First-principles data

HfO₂, recoiling O atom, baddeleyite-type monoclinic phase, a < b < c, β = 99°, 3 Hf neighbours, 192 atoms at 0 K, PKA launched ≈3° from [1̄00], at 59° to the closest bond vector, impact parameter 1.0 Å to the Hf atom 3.4 Å along the path by r2SCAN molecular dynamics -> highest kinetic energy reached by any atom except the primary knock-on atom after a recoil of 11.9 eV 2.3 eV, highest kinetic energy reached by any atom except the primary knock-on atom after a recoil of 14.3 eV 2.8 eV, highest kinetic energy reached by any atom except the primary knock-on atom after a recoil of 17.2 eV 3.2 eV, highest kinetic energy reached by any atom except the primary knock-on atom after a recoil of 20.6 eV 3.6 eV, highest kinetic energy reached by any atom except the primary knock-on atom after a recoil of 24.8 eV 4.1 eV, highest kinetic energy reached by any atom except the primary knock-on atom after a recoil of 29.7 eV 3.9 eV
cubic BAs, phosphorus interstitial migration, path: the lowest for long-range travel, charge +1 by r2SCAN (remark: a rival form or path lies close; not checked against measurements) -> ΔP_min, lowest principal value of the transition-state elastic dipole tensor less the orientational average of the ground-state one (P > 0 for expansion) -15.1 eV, intermediate principal value of the saddle-point elastic dipole tensor relative to the orientation-averaged ground state (positive = expansive) -7.8 eV, maximum eigenvalue of the elastic dipole difference P_saddle − ⟨Pgs⟩, with ⟨ ⟩ the average over orientations (positive = expansive) 9.3 eV
gas-phase reaction BCl₂NH₂ + NH₃ → BCl(NH₂)₂ + HCl by PBE0-D3(BJ)//ωB97X-D3(BJ) -> heat of reaction ΔH at 298 K -14.6 kJ/mol
bilayer of ZrSSe (S-Zr-Se from the bottom) in AbC BcA stacking, stacking written from the bottom layer up, anion sites capitalized by rev-vdW-DF2 (remark: not checked against measurements; sensitive to the choice of valence shells) -> relative stacking energy (AbC AbC taken as zero) 31.83 meV per unit cell, interlayer gap Δz between the interfacial atomic planes 3.110 Å
TiN (Fm3̄m), cleavage through a sheet of interstitial H in the (100) plane, H at 2.79 atoms per nm² = 1 per 4 primitive cells of the plane, no net charge, fracture between atomic planes spaced 2.12 Å, Ti+N-terminated on both sides by r2SCAN -> normal traction Tn at rigid opening δ = 0.25 Å 25.9 GPa, normal traction Tn at rigid opening δ = 0.36 Å 27.5 GPa, normal traction Tn at rigid opening δ = 0.45 Å 26.8 GPa, normal traction Tn at rigid opening δ = 0.65 Å 22.2 GPa, normal traction Tn at rigid opening δ = 0.9 Å 15.5 GPa, normal traction Tn at rigid opening δ = 1.4 Å 7.16 GPa
C (Fd3̄m), substitutional platinum dopant (Pt_{C}), total magnetization (μB): 0 for q = +2, 1 for q = +1 by HISS (remark: such values missed their lab check) -> full width at half maximum of the emission band at 0 K for electron capture at charge +2 0.22 eV, free-to-bound emission linewidth at 0 K (hole capture in charge state +1) 0.22 eV
MoSi₂ (I4/mmm), cleavage through a sheet of In on Si sites in the (001) plane, C11b structure, In sheet of 2.44 nm⁻² or 1 per 4 primitive surface cells, uncharged cell, fracture plane between atomic layers spaced 1.33 Å, Si outermost on each face by r2SCAN -> unrelaxed E_sep (opening δ = 0.25 Å) 0.325 J/m2, unrelaxed E_sep (opening δ = 0.45 Å) 0.850 J/m2, unrelaxed E_sep (opening δ = 0.61 Å) 1.323 J/m2, unrelaxed E_sep (opening δ = 0.65 Å) 1.442 J/m2, unrelaxed E_sep (opening δ = 0.9 Å) 2.162 J/m2, unrelaxed E_sep (opening δ = 1.4 Å) 3.265 J/m2
the gas-phase addition Mo((CH3)3CN)2(N(CH3)2)2 + SiH4 → MoH(SiH3NC(CH3)3)((CH3)3CN)(N(CH3)2)2 by ωB97M-V//ωB97X-D3(BJ) -> Eckart κ(T) for the highest transition state at T = 100 °C 1, Eckart κ(T) for the highest transition state at T = 200 °C 1, Eckart κ(T) for the highest transition state at T = 300 °C 1, Eckart κ(T) for the highest transition state at T = 400 °C 1
monoclinic ZrO₂(1̄11) surface, hydroxylated to 2.3 terminal OH nm⁻² and 2.3 bridging OH nm⁻², with 2.3 H₂O nm⁻², reaction O-H* + ZrCp(NMe2)3 → O-Zr(C5H5)(NMe2)2* + HNMe2 (first ligand exchange), surface supercell of 1.33 nm² by HSE06-D3(BJ)//r2SCAN+rVV10 (remark: not checked against measurements) -> E_ads before reaction (negative = bound) -1.25 eV, reaction energy with both reactants and products at infinite separation -1.83 eV, energy of the separated products relative to the separated reactants, at the best site found -1.89 eV, ΔE_rxn from the separated reactants to the adsorbed products, prior to desorption -1.46 eV
Be-doped antipolar orthorhombic Pbca HfO₂ with 3.12% Be on the cation sites and 1.56% charge-compensating O vacancies on the O sites, epitaxial constraint: polar phase (111), biaxial strain -2%, orientation of lowest energy for this phase, 1 SQS, Hf₃₁BeO₆₃ by r2SCAN+rVV10 (remark: not checked against measurements) -> theoretical band gap Eg (counting any defect levels) 4.09 eV
sublimation Zn2(C7H14NS2)4(s) → Zn2(C7H14NS2)4(g) (C7H14NS2 has SMILES CCCCN(CC)C(=S)[S-]), molecular crystal, space group Pbca, 4 formula units per primitive cell, an ordered model of a disordered crystal by rev-vdW-DF2 (remark: this method missed its lab check on differences between like compounds; this functional's sublimation energies depend on the pseudopotentials) -> sublimation energy excluding zero-point and thermal contributions 272.7 kJ/mol, enthalpy of sublimation at 298 K, estimated as the static sublimation energy minus 2RT 267.7 kJ/mol, crystal dissociation energy into unrelaxed monomers 295.1 kJ/mol, energy of the gas-phase optimised molecule relative to the isolated molecule in its crystal conformation -22.4 kJ/mol
wurtzite GaN, manganese–arsenic complex (Mn_{Ga}–As_{N}), charge +1, spin 3/2, about Cs symmetry, nucleus: Mn with 3 N at 1.89 to 1.90 Å and 1 As at 2.28 Å, part of the defect and with the most spin by DD-PBE0 on HSE06 geometries (remark: transition-metal guests' couplings missed their lab check; the orbital term is left out, and may be large) -> ⁵⁵Mn isotropic hyperfine coupling constant -69.2 MHz, ⁵⁵Mn dipolar HFC constant (A∥ − A_iso)/2 -7.40 MHz
P substituting Ni at the Σ3 (111)[11̄0] symmetric tilt GB in Fm3̄m fluorite NiSi₂, site of lowest segregation energy, one solute atom per 0.88 nm² by r2SCAN -> nearest Ni neighbour distance from the P solute 2.29 Å, nearest Si neighbour distance from the P solute 2.38 Å, Q_Bader(P solute) -1.00 e, Voronoi atomic volume of segregated P 16.9 Å³
OH-terminated α-cristobalite SiO₂(101), 4.9 single SiOH/nm², reaction O-WCl4* + H2S → O-WCl3(SH)* + HCl (co-reactant's ligand exchange; following O-H* + WCl5 → O-WCl4* + HCl; the grafted W is bonded to one O and one OH of the surface), surface supercell of 1.63 nm² by r2SCAN+rVV10 (remark: this method missed its lab check on barriers; the saddle may be that of another motion) -> activation energy from the adsorbed state 0.76 eV, transition-state energy relative to the separated reactants -0.11 eV, reverse barrier from the adsorbed products 0.01 eV, overall energy barrier including desorption (largest rise from any state to a later one) 0.94 eV
pristine NiAl(110), ordered monolayer of the carboxylic acid C3H6O2 (R-COOH → RCOO* + ½ H2, R = ethyl) by BEEF-vdW on rev-vdW-DF2 geometries (remark: this kind of calculation missed its lab check) -> surface coverage giving the lowest energy per molecule, out of 3.46 and 4.33 4.33 molecules/nm²
reaction Co(iPr-amd)2(g) + CH3CH(CH3)OH(g) → Co(s) + 2 HiPr-amd(g) + CH3C(CH3)O(g), HiPr-amd: N,N'-diisopropylacetamidine, iPr-amd: N,N'-diisopropylacetamidinate by ωB97M(2) with measured sublimation enthalpies (remark: the same calculation in ωB97M-V missed its lab check) -> enthalpy change of the reaction at 298 K -0.34 eV
gaseous Si(OH)3(OMe), name: trihydroxy(methoxy)silane by G0W0@ωB97X-D3(BJ)//ωB97X-D3(BJ) (remark: not checked against measurements) -> negative of the energy of occupied level 11 relative to vacuum, counted from the highest, degenerate levels grouped 22.8 eV, negative of the energy of occupied level 12 relative to vacuum, counted from the highest, degenerate levels grouped 31.4 eV, negative of the energy of occupied level 13 relative to vacuum, counted from the highest, degenerate levels grouped 32.4 eV
reaction N2* → 2 N* on Al/Cu-terminated η2-CuAl(001) (axes b < c < a) by harmonic transition-state theory on RPBE//rev-vdW-DF2 -> log10 of the backward rate constant in site⁻¹ s⁻¹ at 300 °C and unit coverages -6.6, log10 of the probability of reaction per surface impingement from the gas at 300 °C -22.6
Si (Fd-3m), interstitial Mn at the perfect 60° dislocation, Burgers vector 1/2⟨110⟩, line along ⟨110⟩, glide plane (111), core structure: glide set, with a 5/7 ring and its core atoms paired along the line, one defect per 15.4 Å of line by HSE06 on r2SCAN geometries (remark: the same calculation in r2SCAN missed its lab check) -> defect–dislocation interaction energy, attraction counted as positive, Fermi energy 0.23 eV above the valence band edge 0.59 eV, defect–dislocation interaction energy, attraction counted as positive, Fermi energy 0.73 eV above the valence band edge 0.76 eV
amorphous In-Zn oxide (In:Zn = 1:3), Zn atom (bonded to 4 O; 2.98 Å from the defect) at an O vacancy (charge 0; the missing O was bonded to 2 In and 2 Zn; nearest metals In at 1.5 Å, In at 2.0 Å, Zn at 2.5 Å, Zn at 2.9 Å and Zn at 3.0 Å) by LAK on r2SCAN geometries (remark: such values missed their lab check; a learned potential made the glass; includes a lasting rearrangement of the glass) -> ⁶⁷Zn quadrupole coupling constant (C_Q) 25.1 MHz
rock-salt PbSe (Fm-3m), interstitial N by r2SCAN+rVV10 with HSE06 band edges + a hydrogenic model with r2SCAN's band mass (remark: a lower state may be missing; spin-orbit coupling matters here, and is left out; this method missed its lab check) -> acceptor ionization energy (0/-1) 0.00 eV, (0/-1) level's depth below the conduction band minimum 0.72 eV
α-Al2O3 (R-3c), Hf on Al's site next to Zr on Al's site, charge +1, spin 1/2, about C3 symmetry, nucleus: Al with 6 O at 1.83 to 2.01 Å, 3.49 Å from the atom with the most spin, mean of 3 alike by r2SCAN on HSE06 geometries (remark: the isotropic part lacks core polarization) -> ²⁷Al Fermi contact coupling A_iso 2.69 MHz, b(²⁷Al) = (A∥ − A_iso)/2 0.44 MHz
product-complex minimum on the gas-phase potential energy surface for the protolysis Hf(CH₃O)₄ + HBr → Hf(CH₃O)₃Br + CH₃OH, singlet state by ωB97X-D3(BJ) -> molar entropy at 298 K and 1 bar referenced to the isolated reactants -137.0 J/(mol K), Hirshfeld fragment charge (first reactant) 0.10 e
amorphous In-Ga oxide (In:Ga = 2:1), H atom (neighbours Ga at 1.73 Å (which has 3 O), In at 2.06 Å (5 O), In at 2.34 Å (5 O); nearest O at 2.60 and 2.76 Å) at an O vacancy holding one H (charge +1; as H on metal; the missing O was bonded to 2 In and 1 Ga; nearest metals Ga at 1.9 Å, In at 2.1 Å, In at 2.2 Å, In at 3.4 Å and In at 3.6 Å) by r2SCAN (remark: such values missed their lab check, which had only other elements; a learned potential made the glass) -> nuclear quadrupole coupling constant C_Q of ²H 0.047 MHz, EFG asymmetry parameter η 0.52